{"formula": "Al₂O₃ (alumina)", "sg": "R3̄, rhombohedral", "case": "(112̄0) facet, 7.2 Å thick", "xc": "PBE0@PBE", "calculated minimum direct band gap [eV]": 6.108, "experimental value": "bulk Al2O3 (α, R-3c): band gap = 8.8 eV (300 K)"}
{"formula": "MgCd₄ZnSe₃S₃", "sg": "Pm, monoclinic", "xc": "MACE-MPA-0 (machine-learned potential)", "S-wave velocity of the polycrystalline material [km/s]": 1.867, "Debye temperature derived from elastic moduli [K]": 209.5}
{"formula": "HfSSe", "sg": "P3m1, trigonal", "case": "2D sheet, 4 monolayers", "xc": "DFT (PBE)", "remark": "doubtful", "ionization energy [eV]": 5.75}
{"formula": "zinc-blende cadmium sulfide", "xc": "DFT (PBEsol)", "VRH Poisson's ratio": 0.370, "longitudinal wave velocity of the polycrystalline aggregate [km/s]": 4.187, "S-wave velocity of the polycrystalline material [km/s]": 1.904, "Debye temperature derived from elastic moduli [K]": 219.0, "experimental value": "CdS (P63mc): longitudinal speed of sound = 4.25 km/s (single crystal, low temperature, resonant Brillouin scattering), Debye temperature = 219 K; CdS (hexagonal, P63mc): Poisson's ratio = 0.38 (polycrystal, 293 K); CdS (wurtzite, P63mc): transverse speed of sound = 1.84 km/s"}
{"formula": "W3Ge2Si4", "sg": "C2/m", "case": "(010) surface, 4.6 Å film", "xc": "PW91", "WF [eV]": 4.52}
{"formula": "HfO2", "case": "(001) film, about 8 Å thick, with S for the outermost O", "xc": "DFT (PBE)", "ionization energy [eV]": 6.76}
{"formula": "α-rhodium(III) oxide(0001) surface", "case": "7.0 Å thick", "xc": "WC", "ionization energy [eV]": 4.90}
{"formula": "ordered HfS₀.₅Se₁.₅", "sg": "Pm, monoclinic", "xc": "r²SCAN+D3(BJ)", "conduction-band effective mass [m0]": 0.50}